## V2CoNi4 [C2/m]
DFT-r2SCAN results
bulk modulus: 224 GPa

## NiGeS [Pbca]
r2SCAN+rVV10 results
bulk modulus: 128 GPa

## TiTaRe2 [P3m1]
DFT-r2SCAN results
bulk modulus: 259 GPa

## Ca6LaPt3 [P6_3mc]
DFT-r2SCAN results
bulk modulus: 38 GPa

## NaC6 [P6/mmm]
r2SCAN+rVV10 results
bulk modulus: 131 GPa

## CuB3SeS3 [C2/m]
DFT-r2SCAN results
bulk modulus: 74 GPa

## AlTi2O4 [Fd-3m]
DFT-PBEsol results
bulk modulus: 222 GPa

## CdSb2 [P2_1/c]
r2SCAN+rVV10 results
bulk modulus: 39 GPa

## Be2(BO3)(OH)·H2O [P1]
r2SCAN+rVV10 results
bulk modulus: 81 GPa

## GaO [Aea2]
DFT-r2SCAN results
bulk modulus: 101 GPa

## BiSc5Se4 [Immm]
DFT-r2SCAN results
bulk modulus: 81 GPa

## D019 Co3Pt [P63/mmc]
DFT-r2SCAN results
bulk modulus: 230 GPa

## Ca2YC6 [C2/m]
DFT-r2SCAN results
bulk modulus: 78 GPa

## Mg3GaAlTe4 [I-4m2]
r2SCAN+rVV10 results
bulk modulus: 41 GPa

## PbCu2Ge2O7 [Cmcm]
r2SCAN+U results
bulk modulus: 54 GPa

## CoMnO2 [I-42d]
r2SCAN+U results
bulk modulus: 131 GPa

## Ag3TaS4 [P-43m]
DFT-r2SCAN results
bulk modulus: 24 GPa

## WBO4 [I4_1/a]
r2SCAN+U results
bulk modulus: 358 GPa

## Hf2GaC [P6_3/mmc]
DFT-r2SCAN results
bulk modulus: 150 GPa

## Hf2TlC MAX phase
DFT-r2SCAN results
bulk modulus: 138 GPa

## SnBi6Sb2Se [C2]
r2SCAN+rVV10 results
bulk modulus: 41 GPa

## Zn2InPN4 [Pmn2_1]
DFT-r2SCAN results
bulk modulus: 180 GPa

## ZrMnB4 [P6/mmm]
DFT-r2SCAN results
bulk modulus: 222 GPa

## FeGaRh2O6 [Pc]
r2SCAN+U results
bulk modulus: 235 GPa